Calculated properties

RbKFe$_{2}$Se$_{4}$ (C2), phosphorus incorporated on the selenium sublattice (5-fold site), 1 out of 16; B1WC (remark: doubtful); calculated largest gap near E$_{F}$: 0.865 eV; calculated highest occupied to lowest unoccupied eigenvalue gap: 0.865 eV
Cu$_{2}$Sb$_{3}$ (R-3c); MACE-MPA-0 (machine-learned potential); E$_{form}$: 0.08 eV atom⁻¹
Mn$_{5}$Co$_{6}$Si (Immm), neutral silicon-on-manganese antisite defect (site 1 of 3), relative to the pure elements, supercell of 24 atoms; HSE (remark: doubtful: it includes the strain energy of another functional's geometry); E$_{form}$: -1.70 eV
La$_{3}$Mo$_{2}$WN$_{6}$ (C2/m); PET-OMAD-S (machine-learned potential); E$_{form}$: -0.95 eV atom⁻¹
MgY2Ni9 (R3m); optB88-vdW; density of states within about 0.4 eV of the Fermi energy: 1.016 states/eV per atom; degree of spin polarisation around E$_{F}$: -13.60 %; highest spin moment of any atom: 0.188 Bohr magnetons
ScNbSi (P4/nmm); rSCAN (remark: doubtful: the average over energy may be far from the value at the Fermi level itself, and can even change the other way); density of states within about 0.4 eV of the Fermi energy: 0.745 states/eV per atom
CsPbInCl$_{6}$ (P312), tin incorporated on the indium sublattice, with 25% tin; GW (G0W0@r²SCAN); calculated highest occupied to lowest unoccupied eigenvalue gap: 2.326 eV
Ru$_{2}$CoAl$_{3}$ (P4/nmm), neutral carbon interstitial, supercell of 24 atoms; r²SCAN; density of states within about 0.4 eV of the Fermi energy: 0.351 states/eV per atom
Li$_{2}$HfTeO$_{6}$ (R3), phosphorus incorporated on the oxygen sublattice (4-fold site), 1 out of 24; GGA-PBEsol; net μ$_{spin}$ per cell: 1 Bohr magnetons; highest spin moment of any atom: 0.412 Bohr magnetons
Na$_{2}$PdNiO$_{4}$ (P2/m); TASK; density of states within about 0.4 eV of the Fermi energy: 0.207 states/eV per atom; degree of spin polarisation around E$_{F}$: -7.05 %; highest spin moment of any atom: 1.665 Bohr magnetons
InGa$_{2}$P$_{2}$Sb (Imm2), (100) surface plane, 8.1 Å thick layer; WC (remark: doubtful: it includes the strain energy of another functional's geometry); E$_{surf}$: 0.56 J/m2
Ti$_{3}$InO (Cmcm), neutral missing oxygen atom, supercell of 30 atoms; r²SCAN; density of states within about 0.4 eV of the Fermi energy: 0.720 states/eV per atom
MgIr$_{2}$O$_{6}$ (P4$_{2}$/mnm); HSE; density of states within about 0.4 eV of the Fermi energy: 0.234 states/eV per atom
ZrTaIr2 (P4/mmm), (110) surface, 4.2 Å film; GGA-PBEsol; electron work function: 4.15 eV
TlSbO4 (Cmmm), (010) surface, 10.8 Å film; HSE; calculated lowest direct band-gap energy E$_{dir}$: 1.702 eV
CaRuAsF (P4/nmm), (100) surface plane, 4.0 Å thick layer; rev-vdW-DF2; IP: 4.34 eV
CaIr$_{4}$Si$_{2}$ (P4$_{2}$/mnm), neutral missing iridium atom, relative to the pure elements, supercell of 28 atoms; PET-MAD-S 1.6 (machine-learned potential); E$_{form}$: 1.86 eV
Sn3S5Se, Bi substituting for S (site 2 of 2) in a sheet, 1 in 20; HISS (remark: doubtful); IP: 6.14 eV
YScTe (P4/nmm), neutral missing scandium atom, relative to the pure elements, supercell of 24 atoms; r²SCAN+SOC (remark: doubtful: it includes the strain energy of another functional's geometry); E$_{form}$: 0.09 eV
ZrMo2SiC4 (P3m1), (11-20) surface, 8.5 Å film; HISS+SOC (remark: doubtful: it includes the strain energy of another functional's geometry); E$_{surf}$: 2.14 J/m2
Co$_{2}$PtNi (I4/mmm), (100) surface plane, 3.6 Å thick layer; WC; magnetic moment per atom: 1.30 μB per atom
Sc$_{4}$PdIn$_{3}$ (P4/mmm), tungsten incorporated on the scandium sublattice (12-fold site), with 25% tungsten; GGA-PBEsol; density of states within about 0.4 eV of the Fermi energy: 0.997 states/eV per atom
Cu$_{3}$AsS$_{2}$Se$_{2}$ (Fmm2), tin incorporated on the arsenic sublattice, 1 out of 4; SG4; density of states within about 0.4 eV of the Fermi energy: 0.379 states/eV per atom
Ti$_{2}$AlC MAX phase, cadmium incorporated on the titanium sublattice, 1 out of 16; PET-OMat-S (machine-learned potential); energy of substitution: 3.67 eV
Rh6In3B2Sn2 (P-62m), neutral Sn vacancy, 26-atom cell, from the pure elements; r²SCAN; E$_{form}$: 3.36 eV
YAlCO (R-3m); GGA-PBEsol; bulk modulus B$_{0}$: 162 GPa
Sc4SbP2S (Cmmm); GGA-PBEsol; longitudinal wave speed c$_{L}$ in a polycrystal: 6.431 km s⁻¹; aggregate shear-wave velocity V$_{S}$: 3.765 km s⁻¹; θ$_{D}$ from elastic constants: 463.4 K
Pt$_{2}$Cu (I4/mmm), (001) surface plane, 16.7 Å thick layer; LDA+SOC; density of states within about 0.2 eV of the Fermi energy: 1.171 states/eV per atom
ScHf$_{2}$NbO$_{8}$ (I-4), neutral scandium-on-hafnium antisite defect (8-fold site), supercell of 24 atoms; r²SCAN+D3(BJ)-ATM; net μ$_{spin}$ per cell: 1 Bohr magnetons; highest spin moment of any atom: 0.102 Bohr magnetons
Mg$_{2}$Pb$_{2}$S$_{3}$Se (Pm), bromine incorporated on the sulfur sublattice (site 3 of 3), 1 out of 12; TM; energy of substitution: 0.74 eV
ordered ZrSb$_{0.5}$P$_{0.5}$ (P6$_{3}$/mmc), (11-20) surface plane, 7.6 Å thick layer; BEEF-vdW (remark: doubtful: it includes the strain energy of another functional's geometry); E$_{surf}$: 1.55 J/m2
double perovskite Ba$_{2}$YOsO$_{6}$, hafnium incorporated on the yttrium sublattice, 1 out of 4; r²SCAN (remark: not the ground state); net μ$_{spin}$ per cell: 11 Bohr magnetons